First-principles data

Task: estimate the r2SCAN result for MgCo3Ti4O12 (Im-3).
Answer: max. atomic spin moment m$_{s}$ 2.650 Bohr magnetons

Task: estimate the PET-OMat-S (machine-learned potential) result for Ba$_{2}$AgAuBi$_{2}$ (P$\bar{6}$m2).
Answer: elastic stiffness constant C$_{44}$ 16.47 GPa, isotropic Poisson ratio (VRH) 0.259, polycrystalline longitudinal sound velocity 2.713 km s⁻¹, S-wave velocity of the polycrystalline material 1.548 km s⁻¹ and Debye temperature derived from elastic moduli 157.9 K

Task: estimate the optB88-vdW result for SnPt$_{2}$Se$_{6}$ (P$\bar{3}$m1) (+2% biaxial strain in the (0001) plane).
Answer: mean density of states in a window of roughly ±0.2 eV centred on E$_{F}$ 0.136 states/eV per atom

Q: What does LDA give for 6H-zinc sulphide (started as P63mc (form 2))?
A: The E − E(P63mc, form 1) is -0.64 meV/atom.

Q: What does PBE+D3(BJ) give for AuInI$_{4}$ (C2/m) (at 3 GPa)?
A: The lattice constant a is 13.01 Å, the b lattice parameter is 4.124 Å, the length of lattice vector c is 7.067 Å, the calculated density is 7.295 g cm⁻³, the average nearest-neighbour interatomic distance is 2.907 Å and the shortest I–neighbor distance in the first coordination shell is 2.893 Å.

Task: estimate the PBE result for α-NaAlO2 (R-3m) (+1.2% biaxial strain in the (0001) plane).
Answer: min. optical phonon freq. at Γ (imag. as negative) 186.7 cm^-1, mean clamped-ion dielectric constant 2.999, polarization-averaged long-wavelength refractive index 1.732 and linear birefringence (e-ray index minus o-ray index) -0.073
As measured, unstrained NaAlO2 (Pna21) has a refractive index of 1.566 (at 589 nm).

Task: estimate the PBEsol+SOC result for SnGe (I$\bar{4}$m2).
Answer: mean density of states in a window of roughly ±0.2 eV centred on E$_{F}$ 0.426 states/eV per atom

Task: estimate the r2SCAN result for CrSi2 (P6422) (-1.2% uniaxial strain along [0001]).
Answer: average Poisson strain 0.269 %

Task: estimate the HSE06@PBE result for NaLiNb$_{2}$O$_{6}$ (R3) (-2.4% uniaxial strain along [0001], other dimensions held).
Answer: computed smallest valence-to-conduction band gap at the same k-point 5.260 eV

Task: estimate the PBE+D4 result for Ga$_{4}$Sb$_{3}$Bi (P$\bar{4}$m2).
Answer: min. optical phonon freq. at Γ (imag. as negative) -88.86 cm^-1

Q: What does PBEsol give for NbSi6C7 (R3m) (on the lattice of GeSi6C7)?
A: The mean density of states in a window of roughly ±0.4 eV centred on E$_{F}$ is 0.169 states/eV per atom.

Q: What does PBE give for HfVN2 (P4/mmm) (remark: doubtful)?
A: The lattice constant a is 3.090 Å, the length of lattice vector c is 4.375 Å, the calculated density is 10.23 g cm⁻³ and the average nearest-neighbour interatomic distance is 2.185 Å.